[optB88-vdW] In4Al3P6Sb [Cm]: electron effective mass m* = 0.11 m0
[r2SCAN+rVV10+SOC] PbMgS2 [C2/m] (remark: doubtful): electron effective mass m* = 0.35 m0
[HISS] YScAs2O8 [I-4m2]: electron effective mass m* = 0.57 m0
[DFT (r2SCAN)] LiAuH2 [R-3m]: electron effective mass m* = 0.11 m0
[DFT (r2SCAN)] Rb2PdCdHgCl8 [Cm]: electron effective mass m* = 2.75 m0
[DFT (PBEsol)] CsMgAuTe2 [Cmme]: electron effective mass m* = 0.35 m0
[DFT (PBEsol)] InGa4AlP6 [P3m1]: electron effective mass m* = 0.18 m0
[DFT (r2SCAN)] Sr2ZnAsSb [P21/m]: electron effective mass m* = 0.52 m0